1. AlMe2(OiPr) adsorbed on α-quartz SiO2(0001) with 9.7 geminal silanols per nm², associative (non-dissociative) adsorption at 0.70 nm⁻²: RPBE-D3//r2SCAN+rVV10 (remark: the same calculation in r2SCAN+rVV10 missed its lab check; counts from the monomer, though the vapour can be largely dimers) adsorbate binding energy Eb (more negative = stronger binding) -1.19 eV
2. N2H4 on Br/Mo(110) at an Br precoverage of 5.3 atoms/nm², surface cell area 1.12 nm²: rev-vdW-DF2 (remark: this method missed its lab check on clean surfaces; the layer rearranges into a higher form than its reference, and a lower one may exist) adsorption energy ΔE_ads (exothermic negative) -1.36 eV, shift in adsorption energy vs. the clean surface (positive if weaker) 0.37 eV
3. CH4 adsorbed on Cl-terminated Si(111), with one Cl on each top Si atom, associative (non-dissociative) adsorption at 0.87 nm⁻²: ωB97M-V//r2SCAN+rVV10 (remark: not checked against measurements) adsorbate binding energy Eb (more negative = stronger binding) -0.11 eV
4. CH4 adsorbed on β-Si3N4(0001) with 6.0 F and 6.0 NH per nm², coverage 0.67 per nm², intact: rev-vdW-DF2//r2SCAN+rVV10 (remark: not checked against measurements) adsorbate binding energy Eb (more negative = stronger binding) -0.14 eV
5. AlH(CH3)Cl on Al-terminated RuAl(100): optB88-vdW//rev-vdW-DF2 (remark: the same calculation in rev-vdW-DF2 missed its lab check) adsorption energy ΔE_ads (exothermic negative) -2.30 eV, ΔE_form (ref. Al(s), CH4(g), HCl(g), H2(g)) -2.53 eV
6. trisilylamine adsorbed on Si0.5Ge0.5(100), with OH on each dimer's Si and H on its Ge, on alternate sides of the row, associative (non-dissociative) adsorption at 0.82 nm⁻²: ωB97M-V//r2SCAN+rVV10 (remark: not checked against measurements; one random arrangement of the alloy) adsorbate binding energy Eb (more negative = stronger binding) -0.74 eV
7. MgCp2 adsorbed on amorphous Al2O3 with 7.2 OH per nm², coverage 0.90 per nm², intact: r2SCAN+rVV10 (remark: not checked against measurements; partly dissociated, with a bond stretched by over 18%; one small patch, and a learned potential made the glass; the surface is metastable, as it has a lower form; a bond of the surface opens) adsorbate binding energy Eb (more negative = stronger binding) -1.69 eV
8. trisilylamine adsorbed on amorphous HfO2 with 6.7 OH per nm², associative (non-dissociative) adsorption at 0.84 nm⁻²: RPBE-D3//r2SCAN+rVV10 (remark: not checked against measurements; one small patch, and a learned potential made the glass) adsorbate binding energy Eb (more negative = stronger binding) -0.84 eV